First-principles data

We ran r2SCAN+rVV10 on 2H-niobium disulphide and found that its total magnetic moment per atom is 0.00 μB per atom.
When Ti2Si2O7 [C2/c] is calculated with r2SCAN+U, the volume is 11.1 Å³ per atom.
We ran r2SCAN meta-GGA on HfW4C5 [R-3m] and found that its elastic shear modulus is 244 GPa and its Young's modulus of elasticity is 600 GPa.
We ran DD-RSH-CAM on potassium cyanide (KCN) [P63mc] and found that its computed DD-RSH-CAM Eg(min. direct) − Eg(fundamental) is 0.00 eV.
We ran r2SCAN meta-GGA on the (21-30) surface of Ti2Pb [P63/mmc] and found that its work function Φ is 4.11 eV.
When Ba3Mo2As4 [Pm] is calculated with r2SCAN meta-GGA, the volume is 29.6 Å³ per atom.
We ran r2SCAN+rVV10 on the (22-1) surface of Na(H2S)(SeH) [C2/m] and found that its surface energy per unit area is 0.01 J/m2.
We ran r2SCAN meta-GGA on WRe2Os2C [P-6m2] and found that its ΔHf is 0.00 eV/atom.
When Bi2Sb3P3 [R3m] is calculated with r2SCAN+rVV10, the total magnetic moment per atom is 0.00 μB per atom.
When SrHf2H6 [P4/nmm] is calculated with r2SCAN meta-GGA, the largest atom-resolved magnetic moment is 0.04 Bohr magnetons, the net magnetization is 0.04 T and the magnitude of the spin polarization at the Fermi level is 12 %.
We ran r2SCAN+rVV10 on the (221) surface of CaPb3OSe3 [P4/mmm] and found that its surface energy per unit area is 0.18 J/m2.
When Lu3CuO5 [R-3] is calculated with r2SCAN meta-GGA, the total magnetic moment per atom is 0.00 μB per atom.
When CdTh5Se4 [Cmcm] is calculated with r2SCAN+rVV10, the ΔHf is -1.40 eV/atom.
We ran r2SCAN meta-GGA on the (201) surface of BaNdV2O6 [P4/mmm] and found that its surface energy per unit area is 1.19 J/m2.
When trivanadium pentoxide (V3O5) [Cc] is calculated with a test of r2SCAN+U's magnetic order (no splitting calculated), the HSE06 mean altermagnetic band splitting is 0.000 eV.
When the (101) surface of MnFeSn [Pnma] is calculated with r2SCAN meta-GGA, the work function Φ is 4.41 eV.
We ran r2SCAN meta-GGA on Sc2Mo3 [I4/mmm] and found that its ΔHf is 0.08 eV/atom.
When the (301) surface of HgZn4Se5 [C2] is calculated with r2SCAN+rVV10, the surface energy per unit area is 0.48 J/m2.
We ran r2SCAN+U on FeOsO4 [P2/c] and found that its total magnetic moment per atom is 0.33 μB per atom.
We ran r2SCAN+rVV10 on Y2Zn2Se5 [Cm] and found that its volume is 25.8 Å³ per atom.
We ran r2SCAN meta-GGA on Cr7N [C2/m] and found that its theoretical density is 6.46 g/cm^3, its decomposition energy ΔEd (compound minus competing phases) is 112 meV/atom, its E_coh is 3.75 eV/atom and its electronic DOS g(EF) is 0.45 per eV per atom.
We ran a fit to the RPA's screening (on r2SCAN's bands) on niobium dioxide fluoride (NbO2F) [Cc] and found that its reciprocal screening length is 1.27 Å⁻¹.
We ran G0W0 from HSE06 with spin-orbit coupling on GeSb4Te4 [P-3m1] (start: HSE06) and found that its class margin from G₀W₀ quasiparticle energies is 0.43 eV and its signed inversion gap at the G0W0 level (negative when bands are inverted) is -0.55 eV.
When GaSn3Sb [C2/m] (start: HSE06) is calculated with G0W0 from HSE06 with spin-orbit coupling, the class margin from G₀W₀ quasiparticle energies is 0.26 eV, the signed inversion gap at the G0W0 level (negative when bands are inverted) is -0.26 eV and the lasting inversion energy from one-shot GW is -0.26 eV.